AlZn₂CuSe₄(102) surface (I-42m) by r²SCAN => E_surf 0.49 J/m^2
LiGeIrO₄(100) surface (P4₁22) by r²SCAN => E_surf 1.22 J/m^2
Pa₂SrO₆(010) surface (Immm) by r²SCAN => E_surf 0.84 J/m^2
Zr₁₅Hf₄ScLiO₃₉(011) surface (P1) by r²SCAN => E_surf 1.28 J/m^2
VB3 (P63/mmc), (10-12) surface by r²SCAN => E_surf 3.10 J/m^2
Co₄Si₃P(2-1-13) surface (R3), nonmagnetic calculation by r²SCAN => E_surf 1.52 J/m^2
Ru₆V₃Ta(31-1) surface (P2₁/m) by r²SCAN => E_surf 2.68 J/m^2
TaAlCa₂O₆(11-20) surface (R-3) by r²SCAN => E_surf 1.53 J/m^2
V₃SnPb₃KO₁₂(11-21) surface (P-3) by r²SCAN => E_surf 0.34 J/m^2
TaHfAlSr₃O₉(01-12) surface (P3c1) by r²SCAN => E_surf 1.35 J/m^2
Ni₃₇B₃₆(021) surface (C2), nonmagnetic calculation by r²SCAN => E_surf 1.67 J/m^2
Al₄CoFe₃(001) surface (P4/mmm) by r²SCAN => E_surf 2.54 J/m^2
Th₂GeTe(10-17) surface (R-3m) by r²SCAN => E_surf 0.93 J/m^2
Cs3BiO (P31), (10-13) surface by r²SCAN+rVV10 (remark: may be polar) => E_surf 0.30 J/m^2
Ga₂Pt₃Er(10-14) surface (P6₃/mmc) by r²SCAN => E_surf 1.43 J/m^2
Ti9O2N8 (C2/m), (20-3) surface by r²SCAN => E_surf 1.38 J/m^2
Zn₂SbI(110) surface (I-42d) by r²SCAN+rVV10 => E_surf 0.38 J/m^2
RuTiLa₂O₆(010) surface (P2₁/c) by r²SCAN => E_surf 1.40 J/m^2
Zr₃Si₄SbSe(001) surface (Amm2) by r²SCAN => E_surf 0.26 J/m^2
hexagonal-diamond germanium(10-10) surface (P6₃/mmc) by r²SCAN => E_surf 0.96 J/m^2; vs expt.: Ge (Fd-3m): surface energy = 1.06 J/m² ({111} implied)
TiO2 (Cm), (001) surface by r²SCAN => E_surf 0.38 J/m^2; vs expt.: TiO2 (rutile, P42/mnm): mean surface energy = 2.2 J/m² (calorimetry)
AlMn₃(111) surface (I4/mmm) by r²SCAN => E_surf 1.88 J/m^2
Sn₅Zn₁₂Si₇N₂₄(101) surface (P1) by r²SCAN => E_surf 1.91 J/m^2
Pb2TiO4 (P42/mbc), (111) surface by r²SCAN => E_surf 0.51 J/m^2
Al₆Zn₃SiP₄Se₈(107) surface (I-42m) by r²SCAN (remark: may be polar) => E_surf 0.71 J/m^2
R-niobium pentoxide(111) surface by r²SCAN => E_surf 0.81 J/m^2
Ca7Ta16TeO48 (Cm), (20-1) surface by r²SCAN (remark: may be polar) => E_surf 1.02 J/m^2
tungsten pentoxide(110) surface (C2/c) by r²SCAN (remark: perhaps lowered by a distortion) => E_surf 0.84 J/m^2
Ag₅Hg₂In₅S₁₂O₄₈(011) surface (P2/m) by r²SCAN (remark: perhaps lowered by a distortion) => E_surf 0.51 J/m^2
Rh₂ZrMg(210) surface (Fm-3m) by r²SCAN => E_surf 2.13 J/m^2
K2CuAsS4 (I-4), (101) surface by r²SCAN => E_surf 0.25 J/m^2
Co₁₇Y₂(10-10) surface (P6₃/mmc) by r²SCAN => E_surf 2.17 J/m^2